Calculated properties

With hybrid DFT (HSE06), we obtain for SnLi2Cs2O4 (No. 12) (in the unit cell of Rb2Li2SnO4) a calculated direct gap Eg,dir of 4.948 eV. With DFT-LDA, we obtain for Al2Mn5 (No. 12) (P = 6 GPa) a calculated VBM–CBM gap of 0.0 eV. With HSE06+D3(BJ), we obtain for HgSbP (No. 8) (uniaxially strained by -1.6% along [010]) a calculated VBM–CBM gap of 0.0 eV. Calculations on HgNa2Cs2As2 (No. 166) with BLYP+D3(BJ) (remark: without LO-TO splitting) yield a highest-frequency Γ mode without LO–TO splitting of 232 cm-1.